Computed values

C₂₀H₁₄O₂ (P1̄), S dopant on an O site (SO), assuming phase equilibrium with the bulk decomposition products by r²SCAN+rVV10 with HSE06 band edges -> defect formation enthalpy with the Fermi energy at midgap 0.03 eV
Y₃Al₅O₁₂ (YAG), interstitial Ni (Niᵢ) diffusion, garnet, net charge 0 by RPA+ on HSE06's orbitals (remark: this method missed its lab check) -> migration energy for three-dimensional diffusion 0.71 eV
PaOI2 (R3m) by r²SCAN+rVV10 -> first-neighbor distance r(Pa–O) 2.25 Å, first-neighbor distance r(Pa–I) 3.27 Å
Ti₈Al₄CN₃ (P3̄m1), (0001) face, Ti-terminated, with C beneath by r²SCAN -> work function φ 4.71 eV
Hf(SeO3)2 (R3) by HSE06 -> calculated monolayer bandgap Eg 5.77 eV
BaNi₂Ge₂ (I4/mmm), (001) face, terminated by half a plane of Ba, with Ge beneath by r²SCAN -> shift of the outer Ba atoms toward the vacuum, relative to the slab midplane -0.28 Å
diamond cubic silicon, interstitial H neighboring Bi at a substitutional site (Hᵢ–Bi_Si) by HSE06 (remark: shallow levels aren't counted) -> energetically favoured charge state throughout the gap 0 e
C₇H₁₁MnN₂O₄P (P2₁) by HSE06 -> calculated monolayer bandgap Eg 2.87 eV